Calculated properties

gas-phase dissociative ionization e⁻ + RhCp(NCMe) → RhCp⁺ + MeCN + 2 e⁻, NCMe: acetonitrile / B2GP-PLYP-D3(BJ)//ωB97X-D3(BJ) (remark: not checked against measurements) / thermochemical onset at 0 K 7.62 eV
isolated system of one neutral hydrogen atom and one neutral fluorine atom, lowest electronic state found, relative to the separate atoms / scalar-relativistic LDA (remark: not checked against measurements) / V(r = 0.25 Å) 149.6 eV / V(r = 0.3 Å) 94.52 eV / V(r = 0.35 Å) 59.76 eV / V(r = 0.4 Å) 37.20 eV / V(r = 0.45 Å) 22.26 eV / V(r = 0.5 Å) 12.25 eV